Calculated properties

Formula	Case	Method	Remark	Result
amorphous indium gallium zinc oxide with an atomic ratio of In:Ga:Zn = 1:3:2	Zn atom (bonded to 5 O; 3.90 Å from the defect) at an O vacancy with one H 3.6 Å away (charge -1; as H on metal; the missing O was bonded to 1 Ga and 3 Zn; the metals nearest to the vacant site are Zn at 1.2 Å, Ga at 1.6 Å, Zn at 2.4 Å, Ga at 3.0 Å and Ga at 3.5 Å)	DFT (r2SCAN)	not checked against measurements; a learned potential made the glass; metals trap two of the electrons, and in HSE06 such forms are almost never as stable as charge +1; without the cell's charged background, about 0.2 eV higher per unit of positive charge; with the core hole its sign may differ	initial-state Zn 1s binding-energy shift (relative to its element's mean in the defect-free film) 0.27 eV; initial-state Zn 1s binding-energy shift (relative to the same atom without the defect) 0.13 eV
amorphous indium gallium zinc oxide with an atomic ratio of In:Ga:Zn = 1:3:6	Zn atom (bonded to 4 O; 2.62 Å from the defect) at interstitial H (charge +1; as a hydroxyl; nearest metals Ga at 2.4 Å, Zn at 2.6 Å, Zn at 2.6 Å, Ga at 2.8 Å and Zn at 3.1 Å)	DFT (r2SCAN)	not checked against measurements; a learned potential made the glass; without the cell's charged background, about 0.2 eV higher per unit of positive charge; with the core hole its sign may differ	initial-state Zn 1s binding-energy shift (relative to its element's mean in the defect-free film) 0.38 eV; initial-state Zn 1s binding-energy shift (relative to the same atom without the defect) 0.04 eV
amorphous indium gallium zinc oxide with an atomic ratio of In:Ga:Zn = 2:1:3	Zn atom (bonded to 4 O; 2.70 Å from the defect) at an O vacancy holding two H (charge 0; as two H on metals; the missing O was bonded to 2 In and 2 Zn; nearest metals In at 2.2 Å, In at 2.2 Å, Zn at 2.4 Å, Zn at 3.1 Å and Zn at 3.1 Å)	DFT (r2SCAN)	not checked against measurements; a learned potential made the glass; with the core hole its sign may differ	initial-state Zn 1s binding-energy shift (relative to its element's mean in the defect-free film) 0.29 eV; initial-state Zn 1s binding-energy shift (relative to the same atom without the defect) 0.07 eV
amorphous indium gallium zinc oxide with an atomic ratio of In:Ga:Zn = 2:1:2	Zn atom (bonded to 3 O and 1 H; to 4 O without the defect; 1.78 Å from the defect) at an O vacancy holding two H (charge 0; as two H on metals; the missing O was bonded to 1 In, 1 Ga and 1 Zn; nearest metals Ga at 1.7 Å, Zn at 2.1 Å, In at 2.2 Å, Zn at 3.4 Å and Ga at 3.5 Å)	DFT (r2SCAN)	not checked against measurements; a learned potential made the glass; with the core hole its sign may differ	initial-state Zn 1s binding-energy shift (relative to its element's mean in the defect-free film) 0.82 eV; initial-state Zn 1s binding-energy shift (relative to the same atom without the defect) 0.94 eV
amorphous In-Zn-O with In:Zn = 1:3	Zn atom (bonded to 4 O and 1 H; to 5 O without the defect; 2.13 Å from the defect) at interstitial H (charge -1; as H on metal; nearest metals Zn at 1.5 Å, Zn at 1.8 Å, Zn at 2.1 Å, Zn at 2.7 Å and Zn at 3.1 Å)	DFT (r2SCAN)	not checked against measurements; a learned potential made the glass; usually not the lowest form at this charge; without the cell's charged background, about 0.2 eV higher per unit of positive charge; with the core hole its sign may differ	initial-state Zn 1s binding-energy shift (relative to its element's mean in the defect-free film) 0.34 eV; initial-state Zn 1s binding-energy shift (relative to the same atom without the defect) -0.01 eV
amorphous Ga-Zn-O with Ga:Zn = 1:5	Zn atom (bonded to 4 O; 3.84 Å from the defect) at an O vacancy holding one H (charge +1; as H on metal; the missing O was bonded to 1 Ga and 2 Zn; nearest metals Zn at 1.7 Å, Zn at 1.9 Å, Ga at 2.4 Å, Zn at 2.8 Å and Zn at 2.8 Å)	DFT (r2SCAN)	not checked against measurements; a learned potential made the glass; without the cell's charged background, about 0.2 eV higher per unit of positive charge; with the core hole its sign may differ	initial-state Zn 1s binding-energy shift (relative to its element's mean in the defect-free film) -0.33 eV; initial-state Zn 1s binding-energy shift (relative to the same atom without the defect) -0.04 eV
amorphous indium gallium zinc oxide with an atomic ratio of In:Ga:Zn = 1:1:2	Zn atom (bonded to 3 O; to 4 O without the defect; 1.60 Å from the defect) at an O vacancy (charge 0; the missing O was bonded to 1 Ga and 2 Zn; nearest metals Zn at 1.6 Å, Ga at 1.6 Å, Zn at 2.1 Å, Zn at 3.3 Å and Ga at 3.3 Å)	DFT (r2SCAN)	not checked against measurements; a learned potential made the glass; includes a lasting rearrangement of the glass; with the core hole its sign may differ	initial-state Zn 1s binding-energy shift (relative to its element's mean in the defect-free film) 0.49 eV; initial-state Zn 1s binding-energy shift (relative to the same atom without the defect) 0.94 eV
amorphous In-Zn-O with In:Zn = 1:5	Zn atom (bonded to 4 O; 3.65 Å from the defect) at an O vacancy (charge 0; the missing O was bonded to 1 In and 3 Zn; nearest metals Zn at 1.5 Å, Zn at 2.0 Å, Zn at 2.4 Å, In at 2.5 Å and Zn at 3.1 Å)	DFT (r2SCAN)	not checked against measurements; a learned potential made the glass; with the core hole its sign may differ	initial-state Zn 1s binding-energy shift (relative to its element's mean in the defect-free film) -0.34 eV; initial-state Zn 1s binding-energy shift (relative to the same atom without the defect) -0.04 eV
amorphous In-Ga-Zn oxide (In:Ga:Zn = 5:1:6)	Zn atom (bonded to 4 O; 2.00 Å from the defect) at an O vacancy (charge +2; the missing O was bonded to 4 Zn; nearest metals Zn at 2.0 Å, Zn at 2.1 Å, Zn at 2.1 Å, Zn at 2.3 Å and Ga at 3.3 Å)	DFT (r2SCAN)	not checked against measurements; a learned potential made the glass; without the cell's charged background, about 0.2 eV higher per unit of positive charge; with the core hole its sign may differ	initial-state Zn 1s binding-energy shift (relative to its element's mean in the defect-free film) 0.48 eV; initial-state Zn 1s binding-energy shift (relative to the same atom without the defect) 0.65 eV
amorphous Ga-Zn-O with Ga:Zn = 1:1	Zn atom (neighbours O at 1.91, 1.94 and 2.03 Å; H at 1.64 Å; nearest metal Zn at 2.99 Å; 1.64 Å from the defect) at an O vacancy with one H 4.0 Å away (charge -1; as H on metal; the missing O was bonded to 2 Ga and 2 Zn; the metals nearest to the vacant site are Ga at 1.3 Å, Zn at 1.8 Å, Zn at 2.1 Å, Zn at 3.2 Å and Zn at 3.4 Å)	DFT (r2SCAN)	not checked against measurements; a learned potential made the glass; metals trap two of the electrons; without the cell's charged background, about 0.2 eV higher per unit of positive charge; with the core hole its sign may differ	initial-state Zn 1s binding-energy shift (relative to its element's mean in the defect-free film) -0.10 eV; initial-state Zn 1s binding-energy shift (relative to the same atom without the defect) 0.45 eV
amorphous Ga-Zn-O with Ga:Zn = 2:1	Zn atom (bonded to 4 O; 3.96 Å from the defect) at an O vacancy (charge 0; the missing O was bonded to 3 Ga; nearest metals Ga at 1.4 Å, Ga at 1.9 Å, Ga at 2.7 Å, Zn at 3.2 Å and Ga at 3.5 Å)	DFT (r2SCAN)	not checked against measurements; a learned potential made the glass; with the core hole its sign may differ	initial-state Zn 1s binding-energy shift (relative to its element's mean in the defect-free film) -0.52 eV; initial-state Zn 1s binding-energy shift (relative to the same atom without the defect) -0.31 eV
amorphous In-Zn-O with In:Zn = 1:1	Zn atom (bonded to 4 O; 3.80 Å from the defect) at an O vacancy holding one H (charge +1; as H on metal; the missing O was bonded to 1 In and 3 Zn; nearest metals In at 1.8 Å, Zn at 2.1 Å, Zn at 2.3 Å, Zn at 3.1 Å and Zn at 3.3 Å)	DFT (r2SCAN)	not checked against measurements; a learned potential made the glass; includes a lasting rearrangement of the glass; without the cell's charged background, about 0.2 eV higher per unit of positive charge; with the core hole its sign may differ	initial-state Zn 1s binding-energy shift (relative to its element's mean in the defect-free film) 0.18 eV; initial-state Zn 1s binding-energy shift (relative to the same atom without the defect) 0.27 eV
amorphous indium gallium zinc oxide with an atomic ratio of In:Ga:Zn = 3:1:2	Zn atom (bonded to 5 O; 3.65 Å from the defect) at an O vacancy with one H 2.8 Å away (charge -1; as H on metal; the missing O was bonded to 2 In, 1 Ga and 1 Zn; the metals nearest to the vacant site are In at 1.5 Å, In at 2.1 Å, Zn at 2.2 Å, Ga at 2.2 Å and Ga at 3.4 Å)	DFT (r2SCAN)	not checked against measurements; a learned potential made the glass; metals trap two of the electrons, and in HSE06 such forms are almost never as stable as charge +1; without the cell's charged background, about 0.2 eV higher per unit of positive charge; with the core hole its sign may differ	initial-state Zn 1s binding-energy shift (relative to its element's mean in the defect-free film) -0.25 eV; initial-state Zn 1s binding-energy shift (relative to the same atom without the defect) 0.08 eV
amorphous indium gallium zinc oxide with an atomic ratio of In:Ga:Zn = 1:1:4	Zn atom (neighbours O at 1.92, 1.93, 1.99 and 2.11 Å; nearest metal Zn at 2.91 Å; 2.34 Å from the defect) at interstitial H (charge +1; as a hydroxyl; nearest metals Zn at 2.3 Å, Ga at 2.6 Å, Ga at 2.7 Å, In at 2.9 Å and Zn at 2.9 Å)	DFT (r2SCAN)	not checked against measurements; a learned potential made the glass; without the cell's charged background, about 0.2 eV higher per unit of positive charge; with the core hole its sign may differ	initial-state Zn 1s binding-energy shift (relative to its element's mean in the defect-free film) -0.06 eV; initial-state Zn 1s binding-energy shift (relative to the same atom without the defect) 0.34 eV
amorphous indium gallium zinc oxide with an atomic ratio of In:Ga:Zn = 5:1:3	Zn atom (bonded to 4 O; 3.31 Å from the defect) at an O vacancy holding two H (charge +2; as one H on metal and a hydroxyl; the missing O was bonded to 2 In and 2 Zn; nearest metals In at 1.9 Å, Zn at 2.1 Å, Zn at 2.2 Å, In at 2.6 Å and Zn at 3.7 Å)	DFT (r2SCAN)	not checked against measurements; a learned potential made the glass; without the cell's charged background, about 0.2 eV higher per unit of positive charge; with the core hole its sign may differ	initial-state Zn 1s binding-energy shift (relative to its element's mean in the defect-free film) 0.19 eV; initial-state Zn 1s binding-energy shift (relative to the same atom without the defect) 0.00 eV
amorphous indium gallium zinc oxide with an atomic ratio of In:Ga:Zn = 4:2:3	Zn atom (neighbours O at 1.91, 1.97 and 2.14 Å; H at 1.64 Å; nearest metal In at 3.03 Å; 1.64 Å from the defect) at an O vacancy holding one H (charge -1; as H on metal; the missing O was bonded to 1 In, 1 Ga and 2 Zn; nearest metals Zn at 1.6 Å, Ga at 1.7 Å, Zn at 2.0 Å, In at 2.6 Å and Zn at 3.2 Å)	DFT (r2SCAN)	not checked against measurements; a learned potential made the glass; it may ionize in a larger cell; metals trap two of the electrons, and in HSE06 such forms are almost never as stable as charge +1; without the cell's charged background, about 0.2 eV higher per unit of positive charge; with the core hole its sign may differ	initial-state Zn 1s binding-energy shift (relative to its element's mean in the defect-free film) 0.58 eV; initial-state Zn 1s binding-energy shift (relative to the same atom without the defect) 0.23 eV
amorphous In-Ga-Zn oxide (In:Ga:Zn = 2:3:1)	Zn atom (bonded to 4 O; 3.70 Å from the defect) at interstitial H (charge -1; as H on metal; nearest metals In at 1.8 Å, Zn at 1.9 Å, Ga at 2.3 Å, In at 2.6 Å and In at 3.5 Å)	DFT (r2SCAN)	not checked against measurements; a learned potential made the glass; usually not the lowest form at this charge; includes a lasting rearrangement of the glass; without the cell's charged background, about 0.2 eV higher per unit of positive charge; with the core hole its sign may differ	initial-state Zn 1s binding-energy shift (relative to its element's mean in the defect-free film) -0.01 eV; initial-state Zn 1s binding-energy shift (relative to the same atom without the defect) -0.27 eV
amorphous indium gallium zinc oxide with an atomic ratio of In:Ga:Zn = 3:1:1	Zn atom (neighbours O at 1.89, 1.96 and 2.05 Å; H at 1.61 Å; nearest metal In at 2.93 Å; 1.61 Å from the defect) at interstitial H (charge -1; as H on metal; nearest metals Zn at 1.6 Å, In at 1.9 Å, In at 3.0 Å, In at 3.4 Å and In at 3.5 Å)	DFT (r2SCAN)	not checked against measurements; a learned potential made the glass; usually not the lowest form at this charge; without the cell's charged background, about 0.2 eV higher per unit of positive charge; with the core hole its sign may differ	initial-state Zn 1s binding-energy shift (relative to its element's mean in the defect-free film) 0.45 eV; initial-state Zn 1s binding-energy shift (relative to the same atom without the defect) 0.32 eV
amorphous indium gallium zinc oxide with an atomic ratio of In:Ga:Zn = 1:4:1	Zn atom (bonded to 3 O; to 4 O without the defect; 3.62 Å from the defect) at interstitial H (charge -1; as H on metal; nearest metals Zn at 1.8 Å, In at 1.9 Å, Ga at 2.9 Å, Zn at 2.9 Å and In at 3.1 Å)	DFT (r2SCAN)	not checked against measurements; a learned potential made the glass; usually not the lowest form at this charge; without the cell's charged background, about 0.2 eV higher per unit of positive charge; with the core hole its sign may differ	initial-state Zn 1s binding-energy shift (relative to its element's mean in the defect-free film) 0.37 eV; initial-state Zn 1s binding-energy shift (relative to the same atom without the defect) -0.12 eV
amorphous Ga-Zn-O with Ga:Zn = 1:2	Zn atom (bonded to 4 O; 2.62 Å from the defect) at an O vacancy holding two H (charge +2; as one H on metal and a hydroxyl; the missing O was bonded to 2 Ga and 1 Zn; nearest metals Ga at 1.9 Å, Ga at 1.9 Å, Ga at 2.9 Å, Zn at 3.0 Å and Zn at 3.3 Å)	DFT (r2SCAN)	not checked against measurements; a learned potential made the glass; without the cell's charged background, about 0.2 eV higher per unit of positive charge; with the core hole its sign may differ	initial-state Zn 1s binding-energy shift (relative to its element's mean in the defect-free film) 0.54 eV; initial-state Zn 1s binding-energy shift (relative to the same atom without the defect) 0.51 eV
amorphous indium gallium zinc oxide with an atomic ratio of In:Ga:Zn = 10:1:1	Zn atom (bonded to 4 O; 2.83 Å from the defect) at an O vacancy with one H 2.7 Å away (charge -1; as H on metal; the missing O was bonded to 3 In; the metals nearest to the vacant site are Ga at 1.6 Å, In at 2.1 Å, In at 2.1 Å, In at 2.2 Å and In at 3.9 Å)	DFT (r2SCAN)	not checked against measurements; a learned potential made the glass; it may ionize in a larger cell; metals trap two of the electrons, and in HSE06 such forms are almost never as stable as charge +1; without the cell's charged background, about 0.2 eV higher per unit of positive charge; with the core hole its sign may differ	initial-state Zn 1s binding-energy shift (relative to its element's mean in the defect-free film) 0.28 eV; initial-state Zn 1s binding-energy shift (relative to the same atom without the defect) 0.02 eV
amorphous In-Zn-O with In:Zn = 1:2	Zn atom (bonded to 4 O; 3.54 Å from the defect) at interstitial H (charge +1; as a hydroxyl; nearest metals Zn at 2.4 Å, Zn at 2.4 Å, Zn at 2.5 Å, Zn at 2.6 Å and In at 2.8 Å)	DFT (r2SCAN)	not checked against measurements; a learned potential made the glass; without the cell's charged background, about 0.2 eV higher per unit of positive charge; with the core hole its sign may differ	initial-state Zn 1s binding-energy shift (relative to its element's mean in the defect-free film) 0.13 eV; initial-state Zn 1s binding-energy shift (relative to the same atom without the defect) 0.00 eV
amorphous In-Zn-O with In:Zn = 2:1	Zn atom (neighbours O at 1.99, 2.06, 2.08, 2.10 and 2.27 Å; nearest metal In at 2.82 Å), defect-free, quenched sample 4	DFT (r2SCAN)	not checked against measurements; a learned potential made the glass	initial-state Zn 1s binding-energy shift (relative to its element's mean in the defect-free film) -0.19 eV
amorphous In-Ga-Zn oxide (In:Ga:Zn = 2:1:1)	Zn atom (bonded to 6 O; 3.62 Å from the defect) at an O vacancy holding one H (charge -1; as H on metal; the missing O was bonded to 1 In and 2 Ga; nearest metals Ga at 1.9 Å, Ga at 2.0 Å, In at 2.3 Å, In at 3.0 Å and Zn at 3.5 Å)	DFT (r2SCAN)	not checked against measurements; a learned potential made the glass; it may ionize in a larger cell; metals trap two of the electrons, and in HSE06 such forms are almost never as stable as charge +1; without the cell's charged background, about 0.2 eV higher per unit of positive charge; with the core hole its sign may differ	initial-state Zn 1s binding-energy shift (relative to its element's mean in the defect-free film) -0.45 eV; initial-state Zn 1s binding-energy shift (relative to the same atom without the defect) -0.07 eV